Calculated properties

Q: What does WC give for Co1 Ni1 Pd2 Si4 (#6)?
A: The average DOS within approximately ±0.2 eV of the Fermi level is 0.270 states/eV per atom.

Q: What does DFT-PBEsol give for Co1 Rh2 Ta1 (#40)?
A: The average DOS within approximately ±0.2 eV of the Fermi level is 0.766 states/eV per atom, the shear modulus (VRH average) is 140.3 GPa, the Hill Young's modulus E$_H$ is 361.6 GPa, the Poisson's ratio (Hill) is 0.288, the isotropic aggregate V$_P$ is 5.852 km s⁻¹ and the S-wave velocity of the polycrystalline material is 3.192 km s⁻¹.

Task: estimate the DFT (LDA) result for ordered Zr$_{0.5}$Ti$_{0.5}$Se$_2$ (#10).
Answer: average DOS within approximately ±0.2 eV of the Fermi level 0.223 states/eV per atom

Q: What does WC give for Pt7Ge (Fm-3m)?
A: The average DOS within approximately ±0.2 eV of the Fermi level is 1.092 states/eV per atom.

Task: estimate the mTASK result for In3GaAs3P (P4/mmm) (+2.4% biaxial strain in the (001) plane).
Answer: average DOS within approximately ±0.2 eV of the Fermi level 0.500 states/eV per atom

Q: What does TASK give for As2 In4 N1 Sb1 (#160) (-3% uniaxial strain along [0001], other dimensions held)?
A: The average DOS within approximately ±0.2 eV of the Fermi level is 0.093 states/eV per atom.

Q: What does r2SCAN-L give for NbPd2 (Immm) (at 9 GPa)?
A: The average DOS within approximately ±0.2 eV of the Fermi level is 0.594 states/eV per atom and the average Fermi velocity is 5.692 10⁵ m/s.

Task: estimate the DFT-r2SCAN result for Co2 Mg3 Y2 (#65) (+1.2% shear strain between [100] and [010]).
Answer: average DOS within approximately ±0.2 eV of the Fermi level 0.663 states/eV per atom, total energy per atom referenced to zero strain 0.283 meV/atom and σ$_{shear}$ 0.352 GPa